## bare Mo(110) slab, reaction MoCl5 → MoCl4* + Cl* at a full inhibitor layer of diethyl disulfide (bound by Et2S2 → 2 C2H5S*; 2.6 per nm²), supercell area 1.54 nm², p_gas = 10 Pa
transition-state theory on rev-vdW-DF2//r2SCAN+rVV10 results
remark: not checked against measurements; an upper limit; the inhibitors move aside, over an unknown barrier; with estimated vibrations
log10 of the reactive uptake coefficient at 400 °C: 0.0

## bare TiN(100) slab, reaction [C2H3O2]* + Ru(EtCp)(dmpd) → dmpd* + [C2H3O2]Ru(EtCp)* (Ru(EtCp)(dmpd) = (2,4-dimethylpentadienyl)(ethylcyclopentadienyl)ruthenium) at a full inhibitor layer of acetic acid (bound by AcOH → C2H3O2* + ½ H2; 5.6 per nm²), supercell area 1.78 nm², p_gas = 10 Pa
transition-state theory on optB88-vdW//r2SCAN+rVV10 results
remark: not checked against measurements; from a constrained structure, not a true saddle; with estimated vibrations
log10 of the reactive uptake coefficient at 250 °C: -53.2

## gas-phase reaction WF6 + HOSiH2OSiH2OH → W(OSiH2OSiH2OH)F5 + HF, path: proton relay through the neighboring OH; second reactant: a molecular model of a pair of neighbouring silanols; surface modeled: silica
transition-state theory with Eckart tunneling on ωB97M-V//ωB97X-D3(BJ) results
remark: not checked against measurements; the direct proton transfer may be lower
log10(k_∞/k_coll) at 100 °C: -14.5
log10(k_∞/k_coll) at 200 °C: -13.1
log10(k_∞/k_coll) at 300 °C: -12.1
log10(k_∞/k_coll) at 400 °C: -11.4

## amorphous Al2O3 with 7.2 OH per nm², reaction [C6H6N]* + Mo(C6H6)2 → [C6H6N]Mo(C6H6)* + C6H6 at a full inhibitor layer of aniline (bound by aniline + OH* → C6H6N* + H2O; 4.5 per nm²), less one molecule per cell,, 1.11 nm² cell, gas at 10 Pa
transition-state theory on optB88-vdW//r2SCAN+rVV10 results
remark: not checked against measurements; a structure isn't fully relaxed; from a constrained structure, not a true saddle; one patch of a glass that a learned potential made; the slab has a lower form; the true top may be higher; with estimated vibrations
log10 of the reactive uptake coefficient at 250 °C: -18.7

## gas-phase reaction HfI4 + SiH(NH2)3 → HfHI3 + SiI(NH2)3, second reactant: a molecular model of a hydride on nitride; surface modeled: silicon nitride
transition-state theory with Eckart tunneling on ωB97M-V//ωB97X-D3(BJ) results
remark: not checked against measurements; in ωB97M-V at 300 °C it's limited by the products' separation, so only an upper bound; another of the model's groups binds in the highest saddle, which may lie too low; overstated, as the saddle lies below the reactants
log10(k_∞/k_coll) at 100 °C: -11.1
log10(k_∞/k_coll) at 200 °C: -8.4
log10(k_∞/k_coll) at 300 °C: -6.8
log10(k_∞/k_coll) at 400 °C: -6.3

## gas-phase abstraction Ir(EtCp)(cod) + CH3 → Ir(cyclo[CH2CH2CHCHCH2CHCHCH])(EtCp) + CH4, cod: 1,5-cyclooctadiene
transition-state theory with Eckart tunneling on ωB97M-V//ωB97X-D3(BJ) results
remark: not checked against measurements
log10(k_∞/k_coll) at 100 °C: -8.5
log10(k_∞/k_coll) at 200 °C: -7.7
log10(k_∞/k_coll) at 300 °C: -7.1
log10(k_∞/k_coll) at 400 °C: -6.7

## gas-phase reaction HfI4 + C6H5OH → Hf(OC6H5)I3 + HI, second reactant: a molecular model of a phenolic hydroxyl; surface modeled: an oxidised carbon mask, or a resist
transition-state theory with Eckart tunneling on ωB97M-V//ωB97X-D3(BJ) results
remark: not checked against measurements
log10(k_∞/k_coll) at 100 °C: -6.2
log10(k_∞/k_coll) at 200 °C: -6.0
log10(k_∞/k_coll) at 300 °C: -5.8
log10(k_∞/k_coll) at 400 °C: -5.7

## amorphous HfO2 with 6.7 OH/nm², reaction Mo(C6H6)2 → Mo(C6H6)* + C6H6, supercell area 1.19 nm², p_gas = 10 Pa
transition-state theory on rev-vdW-DF2//r2SCAN+rVV10 results
remark: this method missed its lab check on sticking probabilities; a lower path may exist; a structure isn't fully relaxed; one patch of a glass that a learned potential made; the saddle covers only part of the step; the saddle may be that of another motion
log10 of the reactive uptake coefficient at 250 °C: -11.0

## gas-phase ligand-exchange reaction TaI5 + SiH2Cl2 → TaHI4 + SiHCl2I
transition-state theory with Eckart tunneling on ωB97M-V//ωB97X-D3(BJ) results
remark: not checked against measurements
log10(k_∞/k_coll) at 100 °C: -15.4
log10(k_∞/k_coll) at 200 °C: -13.4
log10(k_∞/k_coll) at 300 °C: -12.2
log10(k_∞/k_coll) at 400 °C: -11.2

## bare W(110) slab, reaction Hf(NO3)4 → HfN4O12* (with its ring open) at a full inhibitor layer of bis(dimethylamino)dimethylsilane (bound by SiMe2(NMe2)2 → SiC4H12N* + C2H6N*; 1.3 per nm²), supercell area 1.48 nm², p_gas = 10 Pa
transition-state theory on optB88-vdW//r2SCAN+rVV10 results
remark: not checked against measurements; with estimated vibrations
log10 of the reactive uptake coefficient at 250 °C: 0.0

## gas-phase reaction MoH2Cp2 + SiH3OSiOSiH3 → MoH(SiH(OSiH3)2)Cp2, second reactant: a molecular model of a twofold Si, which is a silylene; surface modeled: silica
transition-state theory with Eckart tunneling on ωB97M-V//ωB97X-D3(BJ) results
remark: not checked against measurements
log10(k_∞/k_coll) at 100 °C: -7.9
log10(k_∞/k_coll) at 200 °C: -7.6
log10(k_∞/k_coll) at 300 °C: -7.4
log10(k_∞/k_coll) at 400 °C: -7.2

## the gas-phase ligand exchange Co(CH2CHCH2)(CO)3 + SiH2Cl2 → CoCl(CO)3 + SiH2ClCH2CHCH2
transition-state theory with Eckart tunneling on ωB97M-V//ωB97X-D3(BJ) results
remark: not checked against measurements; needs a change of spin, so may be far slower
log_10 P_r (reaction probability per collision, triplet path, HPL, 100 °C): -19.3
log_10 P_r (reaction probability per collision, triplet path, HPL, 200 °C): -16.1
log_10 P_r (reaction probability per collision, triplet path, HPL, 300 °C): -14.0
log_10 P_r (reaction probability per collision, triplet path, HPL, 400 °C): -12.5